Calculated properties

Calculations on the reaction Ru(PhEt)(Et-chd) → Ru(PhEt)* + Et-chd (Ru(PhEt)(Et-chd) = (1-ethyl-1,4-cyclohexadiene)(ethylbenzene)ruthenium) at a full inhibitor layer of (dimethylamino)trimethylsilane (bound by SiMe3(NMe2) + H* → SiC3H9* + C2H7N; 2.8 per nm²) on non-crystalline SiO2 with 4.1 surface OH groups per square nanometer (1.45 nm² cell, gas at 10 Pa) with transition-state theory on optB88-vdW//r²SCAN+rVV10 (remark: not checked against measurements; a higher saddle may lie on the way; crowded by its periodic images; from a constrained structure, not a true saddle; one patch of a glass that a learned potential made; other bonds change too; the constraint may raise the top; the slab has a lower form; the top is only rough; with estimated vibrations) yield a log10 of the net rate per site in s⁻¹, ignoring competing reactions (150 °C) of -39.5, a log10 of the net rate per site in s⁻¹, ignoring competing reactions (250 °C) of -32.4 and a log10 of the net rate per site in s⁻¹, ignoring competing reactions (350 °C) of -27.5. With transition-state theory on HSE06-D3(BJ)//r²SCAN+rVV10, we obtain for the reaction [C5H7O2]* + MoCl5 → Cl* + [C5H7O2]MoCl4* at a full inhibitor layer of acetylacetone (enol) (bound by Hacac + OH* → C5H7O2* + H2O; 3.0 per nm²), less one molecule per cell, on hydroxylated monoclinic ZrO2 (-111) surface with a bridging OH density of 4.5 nm⁻² (1.33 nm² cell, gas at 10 Pa) (remark: not checked against measurements; no saddle was found; other bonds change too; the product can fall back, so it assumes a further step that takes 1 s; the products lie above the transition state; the reference layer relaxed to a lower form; with estimated vibrations) a log10 of the net rate per site in s⁻¹, ignoring competing reactions (250 °C) of -11.9, a log10 of the net rate per site in s⁻¹, ignoring competing reactions (400 °C) of -12.3 and a log10 of the net rate per site in s⁻¹, ignoring competing reactions (550 °C) of -12.6. With transition-state theory on r²SCAN+rVV10, we obtain for the reaction AlMe3 → AlMe2* + Me* (AlMe3 = trimethylaluminium) at a full inhibitor layer of aniline (bound by aniline → C6H6N* + ½ H2; 2.0 per nm²) on bare W(110) (1.48 nm² cell, gas at 10 Pa) (remark: not checked against measurements; the product can fall back, so it assumes a further step that takes 1 s; with estimated vibrations) a log10 of the net rate per site in s⁻¹, ignoring competing reactions (150 °C) of 4.5, a log10 of the net rate per site in s⁻¹, ignoring competing reactions (250 °C) of 2.6 and a log10 of the net rate per site in s⁻¹, ignoring competing reactions (350 °C) of -0.2. Calculations on the reaction [C5H7O2]* + Mo(PhEt)2 → [C5H7O2]Mo(PhEt)* + PhEt (Mo(PhEt)2 = bis(ethylbenzene)molybdenum) at a full inhibitor layer of acetylacetone (enol) (bound by Hacac + NH2* → C5H7O2* + NH3; 3.4 per nm²) on amorphous Si3N4 with 4.3×10¹⁴ cm⁻² NH2 and 4.3×10¹⁴ cm⁻² NH (1.16 nm² cell, gas at 10 Pa) with transition-state theory on HSE06-D3(BJ)//r²SCAN+rVV10 (remark: not checked against measurements; from a constrained structure, not a true saddle; its edge-sharing tetrahedra may be unusually reactive; one patch of a glass that a learned potential made; the products lie above the transition state; the slab has a lower form; with estimated vibrations) yield a log10 of the net rate per site in s⁻¹, ignoring competing reactions (150 °C) of -19.3, a log10 of the net rate per site in s⁻¹, ignoring competing reactions (250 °C) of -16.2 and a log10 of the net rate per site in s⁻¹, ignoring competing reactions (350 °C) of -14.0. With transition-state theory on r²SCAN+rVV10, we obtain for the reaction O-H* + HfCl4 → O-HfCl3* + HCl at a full inhibitor layer of pyrrole (bound by pyrrole + OH* → C4H4N* + H2O; 3.3 per nm²) on non-crystalline HfO2 with 6.7 surface OH groups per square nanometer (1.19 nm² cell, gas at 10 Pa) (remark: not checked against measurements; from a constrained structure, not a true saddle; one patch of a glass that a learned potential made; the true top may be higher; with estimated vibrations) a log10 of the net rate per site in s⁻¹, ignoring competing reactions (150 °C) of -2.0, a log10 of the net rate per site in s⁻¹, ignoring competing reactions (250 °C) of -1.9 and a log10 of the net rate per site in s⁻¹, ignoring competing reactions (350 °C) of -1.8. Calculations on the reaction [C4H9S]* + Hf(OtBu)4 → OtBu* + [C4H9S]Hf(OtBu)3* (Hf(OtBu)4 = tetrakis(tert-butoxo)hafnium) at a full inhibitor layer of butanethiol (bound by BuSH → C4H9S* + ½ H2; 6.1 per nm²) on bare Cu(111) slab (1.48 nm² cell, gas at 10 Pa) with transition-state theory on r²SCAN+rVV10 (remark: not checked against measurements; a higher saddle may lie on the way; a product has no bond to the surface, and might desorb; a surface atom is drawn up, over an unknown barrier; an inhibitor lifts off the surface, over an unknown barrier; an unconfirmed saddle; the product can fall back, so it assumes a further step that takes 1 s; with estimated vibrations) yield a log10 of the net rate per site in s⁻¹, ignoring competing reactions (150 °C) of -46.2, a log10 of the net rate per site in s⁻¹, ignoring competing reactions (250 °C) of -40.4 and a log10 of the net rate per site in s⁻¹, ignoring competing reactions (350 °C) of -36.4. Calculations on the reaction SiH3Cl → SiH3* + Cl* on amorphous Al2O3 with 7.2 OH per nm² (1.11 nm² cell, gas at 10 Pa) with transition-state theory on optB88-vdW//r²SCAN+rVV10 (remark: r2SCAN+rVV10 missed its lab check on sticking probabilities; a lower path may exist; a product has no bond to the surface, and might desorb; includes a surface proton's move; one patch of a glass that a learned potential made; the product can fall back, so it assumes a further step that takes 1 s; the slab has a lower form; with estimated vibrations) yield a log10 of the net rate per site in s⁻¹, ignoring competing reactions (150 °C) of -4.4, a log10 of the net rate per site in s⁻¹, ignoring competing reactions (250 °C) of -4.0, a log10 of the net rate per site in s⁻¹, ignoring competing reactions (350 °C) of -5.4 and a log10 of the net rate per site in s⁻¹, ignoring competing reactions (450 °C) of -6.6. With transition-state theory on rev-vdW-DF2//r²SCAN+rVV10, we obtain for the reaction [C4H7O]* + Mo(NtBu)2(NMe2)2 → NMe2* + [C4H7O]Mo(NtBu)2(NMe2)* (Mo(NtBu)2(NMe2)2 = bis(tert-butylimido)bis(dimethylamido)molybdenum) at a full inhibitor layer of butanal (bound by butanal → C4H7O* + ½ H2; 5.9 per nm²) on bare Mo(110) slab (1.54 nm² cell, gas at 10 Pa) (remark: not checked against measurements; a structure isn't fully relaxed; from a constrained structure, not a true saddle; the final products' energy is unknown; with estimated vibrations) a log10 of the net rate per site in s⁻¹, ignoring competing reactions (150 °C) of -74.4, a log10 of the net rate per site in s⁻¹, ignoring competing reactions (250 °C) of -61.4 and a log10 of the net rate per site in s⁻¹, ignoring competing reactions (350 °C) of -52.6. Calculations on the reaction EtOH → C2H5O* + H* (by C-H scission, with the H going to the surface's N; EtOH = ethanol) on pristine (100) surface of TiN (1.16 nm² cell, gas at 10 Pa) with transition-state theory on r²SCAN+rVV10 (remark: this method missed its lab check on sticking probabilities; the product can fall back, so it assumes a further step that takes 1 s; with estimated vibrations) yield a log10 of the net rate per site in s⁻¹, ignoring competing reactions (150 °C) of -14.4, a log10 of the net rate per site in s⁻¹, ignoring competing reactions (250 °C) of -14.1, a log10 of the net rate per site in s⁻¹, ignoring competing reactions (350 °C) of -13.8 and a log10 of the net rate per site in s⁻¹, ignoring competing reactions (450 °C) of -13.6. Calculations on the reaction BuPO3H2 → O2P(OH)Bu* + H* (by O-H scission; BuPO3H2 = butylphosphonic acid) on amorphous MoO3 with an OH density of 4.1 nm⁻², as a model of native Mo oxide (1.46 nm² cell, gas at 10 Pa) with transition-state theory on optB88-vdW//r²SCAN+rVV10 (remark: r2SCAN+rVV10 missed its lab check on sticking probabilities; a higher saddle may lie on the way; no saddle was found; one patch of a glass that a learned potential made; the path is probably at a poor site; the product can fall back, so it assumes a further step that takes 1 s) yield a log10 of the net rate per site in s⁻¹, ignoring competing reactions (150 °C) of -5.4, a log10 of the net rate per site in s⁻¹, ignoring competing reactions (250 °C) of -4.5, a log10 of the net rate per site in s⁻¹, ignoring competing reactions (350 °C) of -5.2 and a log10 of the net rate per site in s⁻¹, ignoring competing reactions (450 °C) of -6.8. With transition-state theory on rev-vdW-DF2//r²SCAN+rVV10, we obtain for the reaction MoCl5 → MoCl4* + Cl* at a full inhibitor layer of (dimethylamino)trimethylsilane (bound by SiMe3(NMe2) + H* → SiC3H9* + C2H7N; 2.7 per nm²), less one molecule per cell, on amorphous WO3 surface bearing 4.1 OH groups per square nanometer, a model of the native oxide on W metal (1.46 nm² cell, gas at 10 Pa) (remark: not checked against measurements; from a constrained structure, not a true saddle; one patch of a glass that a learned potential made; the product can fall back, so it assumes a further step that takes 1 s; with estimated vibrations) a log10 of the net rate per site in s⁻¹, ignoring competing reactions (250 °C) of -6.9, a log10 of the net rate per site in s⁻¹, ignoring competing reactions (400 °C) of -8.3 and a log10 of the net rate per site in s⁻¹, ignoring competing reactions (550 °C) of -9.2. With transition-state theory on r²SCAN+rVV10, we obtain for the reaction Ru(EtCp)2 → Ru(EtCp)* + EtCp* (Ru(EtCp)2 = bis(ethylcyclopentadienyl)ruthenium) at a full inhibitor layer of 3-hexyne (bound by hexyne → C6H9* + ½ H2; 3.4 per nm²), less one molecule per cell, on bare Co(0001) slab (1.47 nm² cell, gas at 10 Pa) (remark: not checked against measurements; from a constrained structure, not a true saddle; the final products' energy is unknown; with estimated vibrations) a log10 of the net rate per site in s⁻¹, ignoring competing reactions (150 °C) of -25.5, a log10 of the net rate per site in s⁻¹, ignoring competing reactions (250 °C) of -20.8 and a log10 of the net rate per site in s⁻¹, ignoring competing reactions (350 °C) of -17.7. Calculations on the reaction PhNMe2 → C8H10N* + H* (by C-H scission; PhNMe2 = N,N-dimethylaniline) on bare Ru(0001) (1.01 nm² cell, gas at 10 Pa) with transition-state theory on optB88-vdW//r²SCAN+rVV10 (remark: r2SCAN+rVV10 missed its lab check on sticking probabilities; assumes that the H is carried off) yield a log10 of the net rate per site in s⁻¹, ignoring competing reactions (150 °C) of 4.2, a log10 of the net rate per site in s⁻¹, ignoring competing reactions (250 °C) of 4.3, a log10 of the net rate per site in s⁻¹, ignoring competing reactions (350 °C) of 4.3 and a log10 of the net rate per site in s⁻¹, ignoring competing reactions (450 °C) of 4.3. With transition-state theory on rev-vdW-DF2//r²SCAN+rVV10, we obtain for the reaction Si-H* + SiMe3(NMe2) → Si-NMe2* + SiHMe3 (SiMe3(NMe2) = (dimethylamino)trimethylsilane) on Si(110), with one H on each top Si atom (1.25 nm² cell, gas at 10 Pa) (remark: this method missed its lab check on sticking probabilities; with estimated vibrations) a log10 of the net rate per site in s⁻¹, ignoring competing reactions (150 °C) of -25.8, a log10 of the net rate per site in s⁻¹, ignoring competing reactions (250 °C) of -21.3, a log10 of the net rate per site in s⁻¹, ignoring competing reactions (350 °C) of -18.3 and a log10 of the net rate per site in s⁻¹, ignoring competing reactions (450 °C) of -16.1. Calculations on the reaction O-H* + Ti(NMe2)4 → O-Ti(NMe2)3* + HNMe2 (Ti(NMe2)4 = tetrakis(dimethylamido)titanium) on Cu2O(100) with 5.6 bridging OH/nm² (model of native copper oxide) (1.43 nm² cell, gas at 10 Pa) with transition-state theory on optB88-vdW//r²SCAN+rVV10 (remark: r2SCAN+rVV10 missed its lab check on sticking probabilities) yield a log10 of the net rate per site in s⁻¹, ignoring competing reactions (150 °C) of 4.2, a log10 of the net rate per site in s⁻¹, ignoring competing reactions (250 °C) of 4.1, a log10 of the net rate per site in s⁻¹, ignoring competing reactions (350 °C) of 3.3 and a log10 of the net rate per site in s⁻¹, ignoring competing reactions (450 °C) of 2.3. With transition-state theory on rev-vdW-DF2//r²SCAN+rVV10, we obtain for the reaction OH* + BuSH → SBu* + H2O (BuSH = butanethiol) on hexagonal-phase La2O3(0001) hydroxylated to 10.0 OH groups/nm² (1.20 nm² cell, gas at 10 Pa) (remark: this method missed its lab check on sticking probabilities; an upper limit; includes a rearrangement of the surface; no saddle was found; the slab has a lower form; the surface has many forms, and lower ones may exist) a log10 of the net rate per site in s⁻¹, ignoring competing reactions (150 °C) of 4.1, a log10 of the net rate per site in s⁻¹, ignoring competing reactions (250 °C) of 3.8, a log10 of the net rate per site in s⁻¹, ignoring competing reactions (350 °C) of 3.6 and a log10 of the net rate per site in s⁻¹, ignoring competing reactions (450 °C) of 3.5. With transition-state theory on rev-vdW-DF2//r²SCAN+rVV10, we obtain for the reaction [C4H9S]* + MoO2Cl2 → Cl* + [C4H9S]MoO2Cl at a full inhibitor layer of butanethiol (bound by BuSH + OH* → C4H9S* + H2O; 2.7 per nm²) on non-crystalline TiO2 with 4.1 surface OH groups per square nanometer (1.46 nm² cell, gas at 10 Pa) (remark: not checked against measurements; in the adsorbed product the ligand only bridges to the surface; no saddle was found; one patch of a glass that a learned potential made; the products lie above the transition state; with estimated vibrations) a log10 of the net rate per site in s⁻¹, ignoring competing reactions (250 °C) of 4.2, a log10 of the net rate per site in s⁻¹, ignoring competing reactions (400 °C) of 4.1 and a log10 of the net rate per site in s⁻¹, ignoring competing reactions (550 °C) of 4.1. With transition-state theory on r²SCAN+rVV10, we obtain for the reaction MoO2Cl2 → MoO2Cl* + Cl* on ZnO(0001) (wurtzite, hydroxylated, bridging OH 5.6/nm²) (1.08 nm² cell, gas at 10 Pa) (remark: this method missed its lab check on sticking probabilities; a higher saddle may lie on the way; a lower path may exist; includes a rearrangement of the surface; other bonds change too; the polar slab has an unscreened field; the product can fall back, so it assumes a further step that takes 1 s) a log10 of the net rate per site in s⁻¹, ignoring competing reactions (150 °C) of 0.5, a log10 of the net rate per site in s⁻¹, ignoring competing reactions (250 °C) of 0.5, a log10 of the net rate per site in s⁻¹, ignoring competing reactions (350 °C) of 0.5 and a log10 of the net rate per site in s⁻¹, ignoring competing reactions (450 °C) of 0.5. Calculations on the reaction MoCl5 → MoCl4* + Cl* on bare WC(0001), ending in W (0.88 nm² cell, gas at 10 Pa) with transition-state theory on r²SCAN+rVV10 (remark: this method missed its lab check on sticking probabilities; a lower, reacted state exists; an upper limit; no saddle was found; the adsorbed molecule has a nearly broken bond) yield a log10 of the net rate per site in s⁻¹, ignoring competing reactions (150 °C) of 4.2, a log10 of the net rate per site in s⁻¹, ignoring competing reactions (250 °C) of 4.1, a log10 of the net rate per site in s⁻¹, ignoring competing reactions (350 °C) of 4.1 and a log10 of the net rate per site in s⁻¹, ignoring competing reactions (450 °C) of 4.1. Calculations on the reaction [C6H5N]H* + Ru(EtCp)2 → [C6H5N]Ru(EtCp)* + EtCpH (Ru(EtCp)2 = bis(ethylcyclopentadienyl)ruthenium) at a full inhibitor layer of aniline (bound by aniline + OH* → C6H6N* + H2O; 3.9 per nm²) on non-crystalline Ta2O5 with 4.7 surface OH groups per square nanometer (1.27 nm² cell, gas at 10 Pa) with transition-state theory on HSE06-D3(BJ)//r²SCAN+rVV10 (remark: not checked against measurements; a higher saddle may lie on the way; a spectator ligand has slipped on or left its metal; an unconfirmed saddle; one patch of a glass that a learned potential made; the separated products may be too high; the slab has a lower form; with estimated vibrations) yield a log10 of the net rate per site in s⁻¹, ignoring competing reactions (150 °C) of -42.5, a log10 of the net rate per site in s⁻¹, ignoring competing reactions (250 °C) of -34.8 and a log10 of the net rate per site in s⁻¹, ignoring competing reactions (350 °C) of -29.6.